Task: estimate the r2SCAN+U+rVV10 result for KCeVCl6 (P-31c).
Answer: ΔHf -2.2 eV per atom

Task: estimate the r2SCAN+U result for Cu3O2(SO4) (P21).
Answer: ΔHf -1.0 eV per atom

Task: estimate the r2SCAN meta-GGA result for IrZn6 (Fm-3m).
Answer: ΔHf -0.2 eV per atom

Task: estimate the r2SCAN meta-GGA result for MoFeNiRh (I-4m2).
Answer: ΔHf -0.1 eV per atom

Task: estimate the r2SCAN meta-GGA result for Nb5Cu4Ge4 (I4/m).
Answer: ΔHf -0.4 eV per atom

Q: What does r2SCAN meta-GGA give for NdAu3Al7 (R-3c)?
A: The ΔHf is -0.6 eV per atom.

Task: estimate the r2SCAN meta-GGA result for Li2BaMg(PO4)2 (P-3).
Answer: ΔHf -2.9 eV per atom

Task: estimate the r2SCAN meta-GGA result for La3CoWO6S3 (P63/m).
Answer: ΔHf -2.7 eV per atom

Task: estimate the r2SCAN meta-GGA result for Y2Au6Zn (P-3m1).
Answer: ΔHf -0.6 eV per atom

Task: estimate the r2SCAN+rVV10 result for PbPdCl4 (I-4m2).
Answer: ΔHf -1.0 eV per atom

Q: What does r2SCAN meta-GGA give for LaRhN3 (Cmmm)?
A: The ΔHf is -0.6 eV per atom.

Q: What does r2SCAN+U give for ErNiNpO6 (P-31c)?
A: The ΔHf is -2.8 eV per atom.